When the reaction HfCl4 → HfCl3* + Cl* at a full inhibitor layer of ethanol (bound by EtOH → C2H5O* + ½ H2; 6.7 per nm²) on bare W(110) surface (in-plane cell area 1.48 nm²) is calculated with rev-vdW-DF2//r²SCAN+rVV10 (remark: not checked against measurements; includes a rearrangement of the surface; the inhibitors move aside, over an unknown barrier; the top may be a constrained point on the way into the layer), the energy of the transition state with respect to the separated reactants is 0.92 eV and the TS energy on the inhibited surface relative to that on the uninhibited surface, each at its best site is 3.54 eV.
We ran HSE06-D3(BJ)//r²SCAN+rVV10 on the reaction O-H* + HfCp2Cl2 → O-Hf(C5H5)2Cl* + HCl (HfCp2Cl2 = dichlorobis(cyclopentadienyl)hafnium) at a full inhibitor layer of bis(dimethylamino)dimethylsilane (bound by SiMe2(NMe2)2 + H* → SiC4H12N* + C2H7N; 1.7 per nm²) on amorphous HfO2 surface bearing 6.7 OH groups per nm² (in-plane cell area 1.19 nm²) (remark: not checked against measurements; from a constrained structure, not a true saddle; one patch of a glass that a learned potential made) and found that its energy of the transition state with respect to the separated reactants is 0.61 eV, its energy barrier with respect to the adsorbed state is 1.45 eV and its TS energy on the inhibited surface relative to that on the uninhibited surface, each at its best site is 1.41 eV.
We ran rev-vdW-DF2//r²SCAN+rVV10 on the reaction [C2H3O2]* + AlMe3 → Me* + [C2H3O2]AlMe2 (AlMe3 = trimethylaluminium) at a full inhibitor layer of acetic acid (bound by AcOH + OH* → C2H3O2* + H2O; 3.4 per nm²), less one molecule per cell, on amorphous SiO2 surface bearing 4.1 OH groups per nm² (in-plane cell area 1.45 nm²) (remark: not checked against measurements; from a constrained structure, not a true saddle; one patch of a glass that a learned potential made; the slab has a lower form) and found that its energy of the transition state with respect to the separated reactants is 0.13 eV and its energy barrier with respect to the adsorbed state is 1.09 eV.
We ran r²SCAN+rVV10 on the reaction Ru(tmm)(CO)3 → Ru(tmm)(CO)2* + CO* (Ru(tmm)(CO)3 = tricarbonyl(trimethylenemethane)ruthenium) at a full inhibitor layer of 3-hexyne (bound by hexyne → C6H9* + ½ H2; 3.2 per nm²), less one molecule per cell, on bare Ru(0001) surface (in-plane cell area 1.57 nm²) (remark: not checked against measurements; the inhibitors move aside, over an unknown barrier; the top may be a constrained point on the way into the layer) and found that its energy of the transition state with respect to the separated reactants is 0.62 eV and its TS energy on the inhibited surface relative to that on the uninhibited surface, each at its best site is 4.56 eV.
When the reaction N-H* + MoCl5 → N-MoCl4* + HCl at a full inhibitor layer of 2,2,6,6-tetramethyl-3,5-heptanedione (enol) (bound by Hthd + NH2* → C11H19O2* + NH3; 1.7 per nm²), less one molecule per cell, on a-Si3N4 slab terminated by NH2 (4.3 nm⁻²) and NH (4.3 nm⁻²) (in-plane cell area 1.16 nm²) is calculated with r²SCAN+rVV10 (remark: not checked against measurements; an unconfirmed saddle; its edge-sharing tetrahedra may be unusually reactive; one patch of a glass that a learned potential made; the reference layer relaxed to a lower form; the slab has a lower form), the energy of the transition state with respect to the separated reactants is -1.04 eV and the TS energy on the inhibited surface relative to that on the uninhibited surface, each at its best site is -0.04 eV.
When the reaction O-[C4H12NSi]* + MoCl5 → O-MoCl4* + [C4H12NSi]Cl* at a full inhibitor layer of bis(dimethylamino)dimethylsilane (bound by SiMe2(NMe2)2 + H* → SiC4H12N* + C2H7N; 2.0 per nm²), less one molecule per cell, on amorphous TiO2 with 4.1 OH per nm² (1.46 nm² cell) is calculated with rev-vdW-DF2//r²SCAN+rVV10 (remark: not checked against measurements; an unconfirmed saddle; one patch of a glass that a learned potential made), the energy of the transition state with respect to the separated reactants is 0.33 eV and the energy barrier with respect to the adsorbed state is 1.60 eV.
We ran r²SCAN+rVV10 on the reaction Si-O + H2S → Si-SH + H-O of one molecule with one Si-O bond in methyl-terminated OSG (SiCOH) with Me/Si ≈ 0.67 (Si27C18O45H54 cell) (attack on the Si of an SiO4 unit at one 1.63 Å bond chosen for a low saddle point, leaving O shared by 2 Si with a bridging angle of 126°) (remark: barely checked against measurements; the glass is a bond-switching model; probably about 0.2 eV too low, to judge by coupled cluster on molecules) and found that its transition-state energy relative to the gas-phase molecule and pristine glass is 1.39 eV and its E_a (from the molecule's lowest state next to the bond) is 1.77 eV.
We ran optB88-vdW//r²SCAN+rVV10 on the reaction MoCl5 → MoCl4* + Cl* at a full inhibitor layer of acetone (bound by acetone → C3H5O* + ½ H2; 4.6 per nm²), less one molecule per cell, on bare Mo(110) (1.54 nm² cell) (remark: not checked against measurements; from a constrained structure, not a true saddle; other bonds change too; the inhibitors move aside, over an unknown barrier) and found that its energy of the transition state with respect to the separated reactants is -3.36 eV and its energy barrier with respect to the adsorbed state is 1.06 eV.